Within PBEsol, the (110) surface plane of intermetallic HfWCo (Fmmm) (4.3-Å-thick slab) is found to have a work function of 4.09 eV. Within r2SCAN, the (010) surface plane of palladium nickel silicide PdNiSi2 (P2_1/m) (10.2-Å-thick slab) is found to have a work function of 4.83 eV.